Simulation summary

TiSe2 in P63mc, +1.6% biaxial strain in the (0001) plane, other dimensions held / r2SCAN+D3(BJ) (remark: without LO-TO splitting) / highest-frequency Γ mode without LO–TO splitting 306 cm⁻¹
TiMgSe3 in #148, constrained to the MgSiSe3 lattice / N12-SX / calculated band-gap energy 1.04 eV
AlInPAs in #115 / DFT (LDA) / calculated band-gap energy 0.98 eV
CuMg2Sr in #160 / hybrid DFT (HSE06) / DOS within ~0.2 eV of EF 0.578 states/eV per atom / ⟨vF⟩ 6.496 10⁵ m/s
CsLiGeF6 in P312, +3% biaxial strain in the (0001) plane / hybrid DFT (HSE06) (remark: without LO-TO splitting) / highest-frequency Γ mode without LO–TO splitting 608 cm⁻¹
In4Se5S in Cm, -2.4% uniaxial strain along [010] / PET-OMat-S+D3(BJ) (machine-learned potential) / lowest zone-centre optic mode frequency (negative when imaginary) 24.04 cm⁻¹
chalcopyrite AgAlS2 in I-42d / DFT-PBEsol (remark: without LO-TO splitting) / highest-frequency Γ mode without LO–TO splitting 435 cm⁻¹
Zn2AgCuRb2Se4 in #12 / HISS / transverse acoustic velocity vT in polycrystalline form 1.196 km s⁻¹ / θD from the mean sound velocity 132.6 K
BeMnGeSiAs4 in #82 / BLYP / net magnetization 0.62 Bohr magnetons per atom
Zr4HfS3Se7 in #156, +2% uniaxial strain parallel to [11-20] / r2SCAN+D3(BJ) / lowest zone-centre optic mode frequency (negative when imaginary) 13.11 cm⁻¹
B2 CaTe, under 1.5 GPa / DFT-PBEsol / enthalpy difference with respect to the NiAs-type structure 229.0 meV atom⁻¹
SrCO3 in #160 / PBEsol+D3(BJ) / calculated band-gap energy 4.38 eV